| Compound | System | Functional | Remark | Ea from the adsorbed state [eV] | ETS relative to the separated reactants [eV] |
|---|---|---|---|---|---|
| clean (100)-oriented TiN surface | reaction Hf(MeCp)2Me2 → C14H19Hf* + H* (by C-H scission, with the H going to the surface's N; Hf(MeCp)2Me2 = dimethylbis(methylcyclopentadienyl)hafnium), 1.78 nm² cell | rev-vdW-DF2//r2SCAN+rVV10 | r2SCAN+rVV10 missed its lab check on barriers | 1.17 | 0.18 |
| hydrogen-terminated silicon (110) surface with one H atom on each topmost Si | reaction Si-H* + Ru(dmbd)(CO)3 → Si-Ru(CO)3(dmbd·H)* (Ru(dmbd)(CO)3 = tricarbonyl(2,3-dimethylbutadiene)ruthenium), 1.25 nm² cell | rev-vdW-DF2//r2SCAN+rVV10 | r2SCAN+rVV10 missed its lab check on barriers | 1.50 | 1.06 |